Relaxed structures from a DFT study of Ag on Ga's site in GaAl7N8 (Cm)

They can include metastable forms and reference structures, such as a clean host or a free molecule. Learned potentials proposed many of the starting structures, and made any amorphous part.

A periodic cell (AgAl56Ga7N64, charge -1, atomic moments summing to 0.8 μB), relaxed in r2SCAN:
128
Lattice="-10.0192 -6.2314 0.0014 10.0192 -6.2314 -0.0014 -0.0004 -6.2314 10.7936" pbc="T T T"
N -1.907 -9.337 0.002
Al 0.009 -9.332 0.011
N -6.934 -6.23 0.003
Al -5.022 -6.232 0.004
N 3.121 -6.231 0
Al 5.035 -6.232 0.002
N -1.907 -3.126 0.002
Al 0.011 -3.129 0.012
Al -2.502 -10.881 0.92
Al 2.495 -10.888 0.92
Al -7.527 -7.806 0.921
N -4.397 -7.753 0.924
Al -2.503 -7.789 0.906
N 0.615 -7.79 0.918
Al 2.505 -7.785 0.901
N 5.616 -7.767 0.932
Al 7.517 -7.815 0.919
N -4.397 -4.71 0.924
Al -2.503 -4.676 0.905
N 0.614 -4.673 0.919
Al 2.504 -4.678 0.901
N 5.617 -4.695 0.931
N 0.671 -10.67 1.044
N 0.674 -1.794 1.044
N -1.904 -10.9 2.712
Al 0.005 -10.89 2.715
N 3.128 -10.911 2.715
N -6.891 -7.783 2.716
Al -5.005 -7.786 2.705
N -1.897 -7.795 2.7
Al 0.01 -7.796 2.697
N 3.105 -7.787 2.702
Al 5.004 -7.79 2.705
N 8.115 -7.796 2.71
Al -5.004 -4.677 2.705
N -1.898 -4.669 2.7
Al 0.009 -4.667 2.698
N 3.105 -4.675 2.702
Al 5.004 -4.673 2.704
Al 0.006 -1.573 2.713
Al -2.49 -12.463 3.597
N 0.592 -12.463 3.608
Al 2.495 -12.463 3.592
Al 2.512 -9.352 3.599
Al -7.509 -9.342 3.6
N -4.417 -9.347 3.599
Al -2.514 -9.348 3.596
N 0.621 -9.336 3.593
N 5.603 -9.347 3.599
Al 7.506 -9.348 3.596
N -4.372 -6.231 3.563
Al -2.477 -6.232 3.597
N 0.587 -6.232 3.597
Al 2.487 -6.231 3.594
N 5.629 -6.231 3.561
N 0.62 -3.128 3.593
N -1.905 -12.463 5.401
Al 0.005 -12.462 5.399
N 3.053 -12.462 5.397
Ga 5.004 -12.462 5.392
N -1.967 -9.35 5.397
Ga -0.01 -9.351 5.399
N -6.91 -9.345 5.402
Al -5.008 -9.348 5.398
N 3.109 -9.348 5.401
Al 5.011 -9.346 5.397
N 8.052 -9.344 5.397
Ga 10.009 -9.343 5.398
N -1.903 -6.232 5.401
Al 0.01 -6.231 5.402
N 3.045 -6.231 5.397
Ga 4.998 -6.231 5.397
Al -2.504 -14.016 6.304
N 0.611 -13.983 6.324
Al 2.504 -14.024 6.303
Al -7.522 -10.898 6.308
N -4.395 -10.874 6.319
Al -2.504 -10.909 6.304
N 0.612 -10.941 6.324
Al 2.504 -10.902 6.304
N 5.622 -10.872 6.316
Al 7.516 -10.906 6.3
N -4.398 -7.822 6.317
Al -2.504 -7.789 6.301
N 0.609 -7.776 6.296
Al 2.497 -7.795 6.306
N 5.624 -7.819 6.318
N 0.609 -4.686 6.296
N -1.898 -14.014 8.097
Al 0.005 -14.017 8.1
N 3.112 -14.024 8.095
N -6.891 -10.89 8.093
Al -5.004 -10.9 8.099
N -1.898 -10.912 8.097
Al 0.005 -10.907 8.101
N 3.112 -10.901 8.095
Al 5.008 -10.9 8.094
N 8.117 -10.904 8.088
Al -5.011 -7.794 8.095
N -1.902 -7.791 8.089
Al 0.005 -7.79 8.081
N 3.129 -7.804 8.092
Al 5.015 -7.793 8.097
Al 0.004 -4.673 8.081
N 0.684 -6.232 8.721
Al -2.482 -15.58 8.995
N 0.591 -15.572 8.99
Al 2.495 -15.581 8.989
Al -7.506 -12.463 8.972
N -4.42 -12.463 8.997
Al -2.516 -12.463 8.992
N 0.629 -12.463 8.952
Al 2.527 -12.463 8.996
N 5.59 -12.463 8.979
Al 7.502 -12.463 8.962
N 0.591 -9.353 8.99
N -4.377 -9.345 8.955
Al -2.482 -9.346 8.995
Al 2.494 -9.344 8.99
N 5.643 -9.349 8.953
N 3.067 -15.57 10.782
Ag -10.018 -12.457 10.785
N -1.963 -12.464 10.788
Ga -0.005 -12.463 10.788
N 7.87 -12.462 10.788
N 3.068 -9.355 10.782
Ga -5.012 -9.349 10.789
Ga 5.007 -9.344 10.787

A periodic cell (AgAl28Ga3N32, charge -1, net moment 1 μB), relaxed in HSE06:
64
Lattice="-5.0094 -6.2314 -5.3961 5.0094 -6.2314 5.3961 -5.0098 -6.2314 5.3975" pbc="T T T"
Al -4.987 -7.8 -2.686
N -4.373 -9.361 -1.814
Al -7.512 -9.345 -1.81
Al -2.48 -9.343 -1.805
N -4.407 -6.228 -1.794
Al -2.504 -6.226 -1.8
Al -2.47 -3.1 -1.8
Al -4.936 -12.453 -0.004
N -2.228 -12.431 -0.008
N -6.959 -9.338 -0.01
Ga -5.016 -9.345 -0.006
N -1.897 -9.341 0.002
Al -4.988 -6.224 0.006
N -1.949 -6.222 0.003
N -1.886 -3.094 0.004
Al -7.457 -10.912 0.907
N -4.431 -10.901 0.949
Al -2.535 -10.884 0.91
N -4.391 -7.771 0.887
Al -2.5 -7.786 0.904
N 0.625 -7.813 0.901
Al -2.494 -4.653 0.904
N 0.626 -4.657 0.902
N 0.691 -10.736 1.017
N 0.725 -1.736 1.037
N -6.879 -14.005 2.725
Al -4.995 -14.015 2.709
N -1.889 -14.018 2.703
N -6.892 -10.904 2.721
Al -5 -10.894 2.72
N -1.895 -10.893 2.702
Al 0.004 -10.897 2.728
Al -4.985 -7.767 2.679
N -1.87 -7.807 2.685
Al 0.015 -7.793 2.682
Al 0.017 -4.659 2.683
N -1.869 -4.643 2.686
N -4.281 -6.219 3.33
N -4.405 -15.578 3.59
N -4.369 -12.457 3.561
Al -2.472 -12.457 3.592
N -4.406 -9.332 3.598
Al -2.503 -9.334 3.589
N 0.646 -9.33 3.561
Al -2.461 -6.226 3.571
N 0.572 -6.228 3.552
Al 2.482 -6.214 3.576
Al -5.007 -15.572 5.381
Ga -5.009 -12.46 5.389
N -1.888 -12.458 5.395
Al -4.981 -9.331 5.408
N -1.931 -9.349 5.378
Ga 0.004 -9.333 5.381
N -1.86 -6.228 5.39
Ag 4.965 -6.231 5.383
Al -2.491 -14.013 6.295
Al -2.491 -10.897 6.289
N 0.625 -10.906 6.277
Al -2.462 -7.786 6.308
N 0.596 -7.774 6.333
Al 2.495 -7.774 6.304
N -1.89 -14.006 8.088
N -1.891 -10.895 8.08
Al 0.022 -10.91 8.069

A periodic cell (AgAl28Ga3N32, charge -2), relaxed in HSE06:
64
Lattice="-5.0094 -6.2314 -5.3961 5.0094 -6.2314 5.3961 -5.0098 -6.2314 5.3975" pbc="T T T"
Al -4.987 -7.802 -2.701
N -4.375 -9.367 -1.81
Al -2.484 -9.349 -1.799
N -4.415 -6.23 -1.79
Al -2.514 -6.23 -1.799
Al -2.484 -3.111 -1.799
N -6.856 -12.461 0.002
Al -4.908 -12.461 0.001
Ga -5.018 -9.352 -0.004
N -6.95 -9.337 -0.016
N -1.899 -9.345 0.005
Al -4.993 -6.23 0.009
N -1.961 -6.23 0.006
N -1.899 -3.114 0.005
Al -7.499 -10.907 0.909
Al -2.522 -10.901 0.906
N -4.398 -7.778 0.89
Al -2.508 -7.796 0.909
N 0.614 -7.792 0.894
Al -2.508 -4.663 0.909
N 0.614 -4.667 0.894
N -4.427 -10.898 0.955
N 0.717 -10.682 1.042
N 0.717 -1.777 1.042
N -6.888 -14.01 2.73
Al -5.005 -14.024 2.719
N -1.894 -14.024 2.704
N -6.888 -10.912 2.73
Al -5.005 -10.898 2.719
N -1.894 -10.898 2.704
Al 0.022 -10.889 2.695
Al -4.99 -7.77 2.694
N -1.873 -7.815 2.688
Al 0.012 -7.8 2.677
Al 0.012 -4.659 2.677
N -1.873 -4.645 2.688
N -4.268 -6.23 3.31
N 0.559 -6.23 3.54
N -4.409 -15.58 3.597
Al -2.507 -15.579 3.59
N -4.371 -12.461 3.56
Al -2.472 -12.461 3.589
N -4.409 -9.342 3.597
Al -2.507 -9.343 3.59
N 0.634 -9.324 3.586
Al -2.462 -6.23 3.586
Al 2.473 -6.23 3.579
Al -4.988 -15.597 5.412
Ga -5.018 -12.461 5.388
N -1.895 -12.461 5.397
N -1.941 -9.354 5.38
Al -4.988 -9.326 5.412
Ga -0.009 -9.339 5.392
N 2.695 -6.23 5.386
Ag 4.909 -6.23 5.365
Al -2.505 -14.023 6.291
Al -2.505 -10.899 6.291
N 0.612 -10.913 6.286
Al -2.489 -7.784 6.306
Al 2.487 -7.79 6.302
N 0.582 -7.793 6.352
N -1.899 -14.019 8.083
N -1.899 -10.904 8.083
Al 0.02 -10.921 8.09

A periodic cell (AgAl28Ga3N32, charge -1, net moment 1 μB), relaxed in HSE06:
64
Lattice="-5.0094 -6.2314 -5.3961 5.0094 -6.2314 5.3961 -5.0098 -6.2314 5.3975" pbc="T T T"
Al -4.999 -7.806 -2.676
Al -7.518 -9.353 -1.8
N -4.378 -9.369 -1.807
Al -2.486 -9.344 -1.799
N -4.415 -6.23 -1.788
Al -2.515 -6.23 -1.802
Al -2.486 -3.115 -1.8
N -6.921 -12.461 0.002
Al -4.999 -12.461 0.002
Ga -5.014 -9.362 -0.001
N -6.954 -9.347 -0.005
N -1.903 -9.339 0.002
Al 0.011 -9.336 0.012
Al -4.996 -6.229 0.012
N -1.965 -6.23 0.002
Ga -0.012 -6.229 -0.008
N -1.903 -3.121 0.001
Al 0.01 -3.123 0.011
Al -7.521 -10.894 0.922
N -4.399 -10.935 0.936
Al -2.499 -10.877 0.923
N -4.396 -7.784 0.89
Al -2.506 -7.792 0.908
N 0.616 -7.786 0.905
Al -2.506 -4.667 0.908
N 0.617 -4.673 0.905
N 0.673 -10.678 1.042
N 0.672 -1.781 1.042
N -6.89 -14.011 2.718
Al -4.999 -14.017 2.712
N -1.899 -14.026 2.716
N -6.89 -10.912 2.719
Al -4.999 -10.905 2.712
N -1.899 -10.896 2.716
Al 0.012 -10.885 2.719
Al -5.001 -7.788 2.68
N -1.877 -7.802 2.694
Al 0.015 -7.794 2.687
N -1.877 -4.657 2.694
Al 0.015 -4.665 2.687
N -4.316 -6.229 3.313
N -4.411 -15.575 3.596
N -4.375 -12.461 3.562
Al -2.477 -12.461 3.602
N -4.411 -9.347 3.596
Al -2.509 -9.337 3.596
N 0.631 -9.321 3.589
Al -2.487 -6.229 3.571
N 0.586 -6.23 3.584
Al 2.494 -6.23 3.562
N -1.895 -12.461 5.403
N -1.945 -9.343 5.391
Ga -0.005 -9.329 5.395
Ag -5.009 -6.231 5.378
N 2.87 -6.23 5.395
Al -2.503 -14.02 6.292
Al -2.503 -10.902 6.292
N 0.613 -10.907 6.287
Al -2.511 -7.796 6.318
N 0.61 -7.756 6.332
Al 2.51 -7.815 6.319
N -1.903 -14.023 8.086
N -1.903 -10.899 8.087
Al 0.008 -10.902 8.076

A periodic cell (AgAl28Ga3N32, charge +2), relaxed in HSE06:
64
Lattice="-5.0094 -6.2314 -5.3961 5.0094 -6.2314 5.3961 -5.0098 -6.2314 5.3975" pbc="T T T"
Al -5.025 -7.785 -2.595
Al -7.515 -9.358 -1.796
N -4.373 -9.356 -1.824
Al -2.479 -9.344 -1.8
N -4.399 -6.23 -1.77
Al -2.492 -6.231 -1.787
Al -2.478 -3.116 -1.8
N -6.954 -9.361 0.005
Ga -4.998 -9.365 -0.001
N -1.892 -9.351 0.003
Al -4.993 -6.231 0.022
N -1.942 -6.231 0.009
Ga -0.007 -6.23 -0.004
N -1.892 -3.11 0.003
N -4.374 -10.95 0.926
Al -7.441 -10.896 0.948
Al -2.483 -10.861 0.936
N -4.383 -7.781 0.892
Al -2.492 -7.789 0.902
N 0.626 -7.827 0.924
Al -2.492 -4.672 0.902
N 0.626 -4.634 0.924
N 0.654 -10.796 1.054
N 0.653 -1.664 1.052
Al -5.031 -7.842 2.637
N -6.875 -14.013 2.723
Al -4.977 -14.006 2.72
N -1.897 -14.024 2.72
N -6.875 -10.911 2.723
Al -4.977 -10.918 2.72
N -1.897 -10.9 2.72
N -1.888 -7.795 2.698
Al 0.015 -7.799 2.702
N -1.888 -4.666 2.698
Al 0.014 -4.663 2.701
Al -0.016 -10.907 2.802
N -4.389 -6.232 3.349
Al 2.504 -6.231 3.511
N -4.409 -15.589 3.599
N -4.37 -12.462 3.581
Al -2.485 -12.462 3.616
N -4.408 -9.336 3.598
Al -2.505 -9.334 3.601
N 0.637 -9.337 3.573
Al -2.448 -6.231 3.554
N 0.603 -6.231 3.593
Ag -4.864 -6.228 5.318
Al -5.023 -15.553 5.372
N -1.89 -12.462 5.408
Al -5.023 -9.371 5.371
N -1.945 -9.331 5.401
Ga 0.012 -9.327 5.396
N -1.948 -6.23 5.393
Al 0.014 -6.231 5.39
N 3.052 -6.23 5.35
Al -2.489 -14.022 6.288
Al -2.489 -10.902 6.288
N 0.626 -10.912 6.289
Al -2.431 -7.795 6.343
Al 2.526 -7.831 6.332
N 0.636 -7.742 6.322
Al -0.022 -10.852 8.034
N -1.902 -14.03 8.08
N -1.902 -10.894 8.081

A periodic cell (AgAl28Ga3N32, charge +2, net moment 2 μB), relaxed in HSE06 with forces of up to 0.15 eV/Å left:
64
Lattice="-5.0094 -6.2314 -5.3961 5.0094 -6.2314 5.3961 -5.0098 -6.2314 5.3975" pbc="T T T"
Al -5.025 -7.797 -2.616
Al -7.511 -9.356 -1.794
N -4.37 -9.356 -1.823
Al -2.481 -9.34 -1.797
N -4.404 -6.23 -1.793
Al -2.495 -6.231 -1.795
Al -2.48 -3.12 -1.797
Ag -9.935 -12.462 0.01
N -6.958 -12.462 0.004
N -1.985 -12.462 0.003
N -6.944 -9.35 0.002
Ga -4.995 -9.352 -0.003
N -1.897 -9.335 0.005
Al -4.998 -6.23 0.012
N -1.942 -6.231 0.003
N -1.896 -3.126 0.005
Al -7.443 -10.883 0.929
N -4.378 -10.941 0.917
Al -2.49 -10.845 0.943
N -4.386 -7.766 0.912
Al -2.496 -7.78 0.906
N 0.627 -7.807 0.918
Al -2.496 -4.681 0.906
N 0.627 -4.654 0.918
N 0.657 -10.698 1.02
N 0.657 -1.764 1.02
N -6.884 -14.015 2.711
Al -4.982 -14.003 2.705
N -1.895 -14.03 2.716
N -6.884 -10.909 2.711
Al -4.982 -10.921 2.705
N -1.895 -10.895 2.716
Al -5.03 -7.851 2.659
N -1.878 -7.793 2.699
Al 0.024 -7.801 2.694
N -1.878 -4.668 2.699
Al 0.024 -4.66 2.694
Al -0.016 -10.896 2.78
N -4.343 -6.231 3.372
Al 2.499 -6.231 3.529
N -4.407 -15.573 3.594
N -4.373 -12.462 3.569
Al -2.483 -12.462 3.606
N -4.407 -9.351 3.594
Al -2.5 -9.337 3.603
N 0.64 -9.337 3.573
Al -2.414 -6.231 3.566
N 0.6 -6.231 3.598
Al -5.023 -15.512 5.367
Ga -5.01 -12.462 5.394
N -1.89 -12.462 5.4
Al -5.023 -9.412 5.367
N -1.934 -9.342 5.399
Ga 0.014 -9.341 5.393
Al 0.018 -6.231 5.396
Al -2.489 -14.014 6.289
Al -2.489 -10.91 6.289
N 0.623 -10.926 6.308
Al -2.434 -7.809 6.325
N 0.632 -7.752 6.313
Al 2.519 -7.848 6.339
N -1.9 -14.026 8.094
N -1.901 -10.898 8.094
Al -0.021 -10.842 8.055

A periodic cell (AgAl28Ga3N32, charge +4), relaxed in HSE06 with forces of up to 0.41 eV/Å left:
64
Lattice="-5.0094 -6.2314 -5.3961 5.0094 -6.2314 5.3961 -5.0098 -6.2314 5.3975" pbc="T T T"
Al -5.008 -7.796 -2.65
Al -7.514 -9.361 -1.771
N -4.385 -9.339 -1.798
Al -2.54 -9.318 -1.783
Al -2.517 -6.231 -1.754
N -4.424 -6.249 -1.723
Al -2.496 -3.134 -1.741
Al -0.176 -9.059 -0.166
N -2.485 -12.4 0.02
N -6.981 -9.36 0.032
Ga -5.017 -9.256 -0.042
N -1.967 -9.333 0.048
N -1.967 -6.223 0.046
Ga -0.036 -6.179 0.043
N -1.906 -3.094 0.04
N -6.719 -12.523 0.068
Al -4.701 -12.504 0.079
Al -0.004 -3.041 0.063
Ag -0.398 -12.348 0.593
N 0.607 -7.84 0.899
Al -2.49 -4.658 0.946
N 0.61 -4.614 0.899
Al -6.778 -10.939 0.955
N -4.606 -10.843 1.025
Al -2.672 -10.818 0.971
N -4.412 -7.749 0.955
Al -2.531 -7.738 0.972
N 0.705 -1.627 1.038
Al -5.151 -8.018 2.589
Al 0.026 -7.896 2.641
Al 0.031 -4.566 2.641
N -1.903 -14.033 2.741
Al -5.026 -13.939 2.722
N -1.954 -10.892 2.727
N -1.868 -7.813 2.721
N -1.861 -4.639 2.723
N -6.893 -14.012 2.774
N -6.895 -10.908 2.787
Al -4.991 -10.899 2.88
Al -0.148 -10.944 3.057
N -4.327 -6.323 3.435
N 0.408 -6.241 3.535
N -4.433 -15.553 3.605
N -4.378 -12.461 3.627
Al -2.507 -12.503 3.641
N 0.629 -9.384 3.557
Al -1.652 -6.227 3.639
Al 2.381 -6.218 3.57
N -4.423 -9.296 3.659
Al -2.534 -9.291 3.651
N -4.088 -5.749 4.358
N -1.913 -12.468 5.431
N -1.943 -9.353 5.418
Ga -0.025 -9.321 5.395
Al -0.024 -12.466 5.472
Al -2.526 -14.027 6.294
Al -2.54 -10.906 6.274
N 0.612 -10.927 6.33
N 0.599 -7.851 6.394
Al -2.456 -7.774 6.351
Al 2.46 -7.833 6.362
Al -0.189 -10.549 7.898
N -1.961 -14.008 8.125
N -1.961 -10.903 8.114

A periodic cell (AgAl28Ga3N32, charge -4), relaxed in HSE06:
64
Lattice="-5.0094 -6.2314 -5.3961 5.0094 -6.2314 5.3961 -5.0098 -6.2314 5.3975" pbc="T T T"
Al -5 -7.795 -2.679
N -4.373 -9.343 -1.791
Al -2.498 -9.339 -1.769
N -4.44 -6.231 -1.758
Al -2.54 -6.231 -1.755
Al -2.498 -3.123 -1.769
N -6.801 -12.462 0.026
Al -4.707 -12.462 0.029
N -6.987 -9.355 -0.012
Al -0.015 -9.42 0.028
Ga -5.061 -9.339 0.007
N -1.938 -9.326 0.047
N -1.986 -6.231 0.042
Ga -0.036 -6.231 0.015
N -1.938 -3.136 0.047
Al -0.015 -3.042 0.027
N -2.688 -12.462 0.101
Al -7.492 -10.932 0.919
Al -2.579 -10.869 0.948
N -4.474 -7.796 0.901
N 0.601 -7.819 0.869
N 0.601 -4.643 0.869
N -4.484 -10.83 1.014
Al -2.587 -7.746 1.012
Al -2.587 -4.715 1.012
N 0.701 -10.75 1.053
N 0.701 -1.711 1.053
N -1.908 -14.02 2.731
N -1.908 -10.905 2.731
Al 0.01 -10.898 2.717
N -1.77 -7.888 2.705
Al 0.087 -7.813 2.679
N -1.77 -4.574 2.705
Al 0.087 -4.649 2.679
Al -5.037 -14.051 2.754
N -6.915 -13.997 2.763
N -6.915 -10.928 2.763
Al -5.037 -10.874 2.754
Al -5.019 -7.663 2.823
N -3.873 -6.231 2.876
N 0.571 -6.231 3.514
N -4.418 -15.598 3.625
Al -2.518 -15.592 3.605
N -4.4 -12.462 3.571
Al -2.503 -12.462 3.604
N -4.418 -9.327 3.625
Al -2.518 -9.332 3.604
N 0.636 -9.35 3.605
Al -2.241 -6.231 3.561
Al 2.704 -6.231 3.686
N -1.93 -12.462 5.404
Al -0.016 -12.462 5.449
Ga -0.051 -9.354 5.403
N -1.978 -9.338 5.384
Al -2.529 -14.04 6.29
Al -2.529 -10.884 6.29
N 0.535 -10.897 6.297
Al -2.483 -7.761 6.315
Al 2.431 -7.824 6.345
N 0.525 -7.863 6.41
N -1.959 -14.073 8.056
N -1.959 -10.851 8.056
Al -0.011 -11.03 8.22
Ag -0.07 -12.462 10.566

A periodic cell (AgAl28Ga3N32, charge +1, net moment 3 μB), relaxed in HSE06:
64
Lattice="-5.0094 -6.2314 -5.3961 5.0094 -6.2314 5.3961 -5.0098 -6.2314 5.3975" pbc="T T T"
Al -5.021 -7.797 -2.647
Al -7.517 -9.35 -1.802
N -4.378 -9.356 -1.83
Al -2.487 -9.345 -1.803
N -4.415 -6.23 -1.801
Al -2.507 -6.23 -1.802
Al -2.487 -3.115 -1.803
N -6.919 -12.461 0.002
N -6.951 -9.34 -0.007
Ga -5.008 -9.346 -0.009
N -1.904 -9.344 0
Al -5.001 -6.23 0.005
N -1.953 -6.23 -0.002
Ga -0.007 -6.23 -0.008
N -1.904 -3.115 0
Al -7.45 -10.892 0.915
N -4.41 -10.926 0.926
Al -2.525 -10.863 0.926
N -4.39 -7.762 0.907
Al -2.498 -7.785 0.903
N 0.621 -7.807 0.915
Al -2.498 -4.674 0.903
N 0.621 -4.653 0.915
N 0.676 -10.723 1.003
N 0.676 -1.736 1.003
N -6.896 -14.015 2.712
Al -5.001 -14.01 2.709
N -1.9 -14.024 2.703
N -6.896 -10.908 2.712
Al -5.001 -10.913 2.709
N -1.9 -10.898 2.703
Al -0.011 -10.894 2.749
Al -5.021 -7.828 2.667
N -1.885 -7.801 2.694
Al 0.009 -7.796 2.691
N -1.885 -4.659 2.694
Al 0.009 -4.663 2.691
N -4.319 -6.23 3.386
Al 2.472 -6.23 3.545
N -4.414 -15.576 3.593
N -4.379 -12.461 3.563
Al -2.487 -12.461 3.599
N -4.414 -9.347 3.593
Al -2.508 -9.341 3.594
N 0.632 -9.335 3.566
Al -2.42 -6.23 3.576
N 0.577 -6.23 3.584
Al -5.022 -15.532 5.374
N -1.895 -12.461 5.396
Al -5.022 -9.39 5.374
N -1.941 -9.351 5.389
Ga 0.001 -9.345 5.388
Ag -5.001 -6.23 5.393
Al 0.021 -6.23 5.396
N 2.89 -6.23 5.393
Al -2.496 -14.014 6.29
Al -2.496 -10.908 6.29
N 0.619 -10.929 6.303
Al -2.44 -7.799 6.311
N 0.599 -7.765 6.322
Al 2.484 -7.828 6.322
N -1.9 -14.017 8.092
N -1.9 -10.905 8.092
Al -0.012 -10.863 8.063

A periodic cell (AgAl28Ga3N32, charge +3, net moment 1 μB), relaxed in HSE06 with forces of up to 0.26 eV/Å left:
64
Lattice="-5.0094 -6.2314 -5.3961 5.0094 -6.2314 5.3961 -5.0098 -6.2314 5.3975" pbc="T T T"
Al -5.017 -7.78 -2.673
N -4.392 -9.325 -1.801
Al -2.54 -9.306 -1.77
N -4.436 -6.236 -1.728
Al -2.532 -6.235 -1.75
Al -2.512 -3.137 -1.741
Al -0.14 -9.247 -0.061
N -2.378 -12.417 0.028
N -6.982 -9.364 0.025
Ga -5.013 -9.272 -0.034
N -1.992 -9.321 0.047
N -1.977 -6.221 0.048
Ga -0.044 -6.215 0.038
N -1.914 -3.1 0.037
N -6.717 -12.533 0.079
Al -4.721 -12.51 0.087
Al -0.013 -3.039 0.058
Ag -0.151 -12.052 0.603
N 0.586 -7.863 0.898
Al -2.497 -4.656 0.942
N 0.598 -4.629 0.895
Al -6.86 -10.943 0.958
N -4.584 -10.856 1.017
Al -2.637 -10.842 0.967
N -4.426 -7.746 0.962
Al -2.534 -7.745 0.967
N 0.655 -1.602 1.005
Al -5.171 -8.012 2.602
Al 0.042 -4.57 2.647
Al -5.029 -13.959 2.74
N -1.97 -10.886 2.747
Al 0.026 -7.889 2.651
N -1.874 -7.808 2.726
N -1.852 -4.636 2.716
N -6.906 -14.007 2.762
N -1.907 -14.027 2.751
N -6.897 -10.912 2.789
Al -4.988 -10.907 2.863
Al -0.116 -10.929 2.936
N -4.461 -6.377 3.48
N 0.424 -6.238 3.549
N -4.446 -15.564 3.626
Al -2.514 -15.588 3.619
N -4.386 -12.467 3.627
Al -2.509 -12.491 3.643
N 0.618 -9.378 3.576
Al -1.686 -6.223 3.644
Al 2.403 -6.224 3.596
N -4.43 -9.305 3.652
Al -2.536 -9.298 3.653
N -3.933 -5.697 4.199
N -1.926 -12.476 5.439
N -1.952 -9.349 5.428
Ga -0.028 -9.322 5.401
Al -0.034 -12.461 5.458
Al -2.549 -14.038 6.296
Al -2.551 -10.91 6.276
N 0.603 -10.93 6.339
Al -2.501 -7.78 6.354
N 0.619 -7.849 6.403
Al 2.5 -7.81 6.358
Al -0.186 -10.567 7.916
N -1.985 -14.021 8.119
N -1.967 -10.9 8.116

A periodic cell (AgAl28Ga3N32, charge -1, net moment 1 μB), relaxed in DD-RSH-CAM:
64
Lattice="-5.0094 -6.2314 -5.3961 5.0094 -6.2314 5.3961 -5.0098 -6.2314 5.3975" pbc="T T T"
Al -4.986 -7.807 -2.688
N -4.373 -9.365 -1.812
Al -7.512 -9.344 -1.81
Al -2.482 -9.343 -1.807
N -4.408 -6.23 -1.797
Al -2.504 -6.227 -1.8
Al -2.468 -3.099 -1.8
Al -4.936 -12.455 -0.002
N -2.239 -12.434 -0.004
N -6.957 -9.335 -0.01
Ga -5.012 -9.343 -0.005
N -1.898 -9.343 0.002
Al -4.987 -6.224 0.005
N -1.95 -6.223 0.002
N -1.888 -3.096 0.003
Al -7.443 -10.908 0.905
Al -2.539 -10.889 0.909
N -4.39 -7.767 0.889
Al -2.501 -7.785 0.904
N 0.626 -7.814 0.903
Al -2.496 -4.654 0.903
N 0.626 -4.662 0.904
N -4.434 -10.903 0.951
N 0.701 -10.715 1.019
N 0.723 -1.751 1.044
N -6.879 -14.006 2.724
Al -4.997 -14.013 2.705
N -1.89 -14.019 2.704
N -6.891 -10.904 2.721
Al -4.999 -10.893 2.721
N -1.894 -10.894 2.701
Al 0.003 -10.898 2.734
Al -4.981 -7.761 2.682
N -1.87 -7.806 2.684
Al 0.013 -7.793 2.681
Al 0.017 -4.659 2.683
N -1.868 -4.64 2.685
N -4.274 -6.21 3.322
N -4.406 -15.575 3.587
N -4.368 -12.457 3.558
Al -2.473 -12.459 3.591
N -4.406 -9.331 3.599
Al -2.503 -9.334 3.59
N 0.648 -9.33 3.556
Al -2.461 -6.223 3.568
N 0.569 -6.229 3.553
Al 2.478 -6.214 3.582
Al -5.009 -15.559 5.373
Ga -5.007 -12.46 5.389
N -1.888 -12.459 5.395
N -1.933 -9.352 5.378
Al -4.979 -9.335 5.414
Ga 0.004 -9.334 5.38
N -1.864 -6.228 5.391
Ag 4.969 -6.232 5.382
Al -2.491 -14.013 6.297
Al -2.494 -10.898 6.29
N 0.624 -10.907 6.275
Al -2.472 -7.791 6.308
N 0.595 -7.775 6.333
Al 2.492 -7.774 6.304
N -1.888 -14.004 8.09
N -1.891 -10.896 8.081
Al 0.024 -10.908 8.065

A periodic cell (AgAl28Ga3N32, charge -2), relaxed in DD-RSH-CAM with forces of up to 0.12 eV/Å left:
64
Lattice="-5.0094 -6.2314 -5.3961 5.0094 -6.2314 5.3961 -5.0098 -6.2314 5.3975" pbc="T T T"
Al -4.985 -7.804 -2.703
N -4.376 -9.37 -1.812
Al -2.485 -9.348 -1.8
N -4.415 -6.23 -1.787
Al -2.516 -6.23 -1.799
Al -2.485 -3.112 -1.802
Al -4.903 -12.461 0
Ga -5.02 -9.354 -0.003
Al 0.018 -9.366 0.019
N -6.954 -9.34 -0.017
N -1.904 -9.345 0.004
Al -4.998 -6.23 0.011
N -1.966 -6.23 0.007
Ga -0.009 -6.229 -0.01
N -1.904 -3.114 0.002
Al 0.018 -3.094 0.019
Al -7.5 -10.909 0.911
Al -2.521 -10.903 0.905
N -4.396 -7.777 0.89
Al -2.507 -7.797 0.911
N 0.616 -7.794 0.892
Al -2.507 -4.662 0.91
N 0.617 -4.665 0.892
N -4.424 -10.9 0.96
N 0.721 -10.673 1.046
N 0.722 -1.786 1.046
N -6.888 -14.009 2.731
Al -5.007 -14.026 2.719
N -1.894 -14.023 2.704
N -6.888 -10.914 2.731
Al -5.007 -10.896 2.72
N -1.894 -10.899 2.706
Al 0.024 -10.888 2.694
Al -4.989 -7.769 2.692
N -1.872 -7.814 2.689
Al 0.012 -7.799 2.673
Al 0.012 -4.661 2.673
N -1.872 -4.645 2.689
N -4.264 -6.23 3.298
N 0.56 -6.23 3.536
N -4.408 -15.581 3.6
Al -2.506 -15.579 3.588
N -4.369 -12.461 3.555
Al -2.47 -12.462 3.591
N -4.408 -9.342 3.6
Al -2.506 -9.343 3.589
N 0.633 -9.321 3.585
Al -2.464 -6.229 3.585
Al 2.472 -6.23 3.582
N -1.899 -12.461 5.399
N -1.945 -9.352 5.38
Ga -0.01 -9.337 5.394
N -1.842 -6.23 5.396
N 2.693 -6.229 5.387
Ag 4.919 -6.23 5.365
Al -2.505 -14.026 6.291
Al -2.505 -10.898 6.292
N 0.613 -10.914 6.286
Al -2.49 -7.781 6.307
Al 2.488 -7.788 6.3
N 0.585 -7.79 6.355
N -1.9 -14.019 8.083
N -1.899 -10.903 8.084
Al 0.02 -10.923 8.088
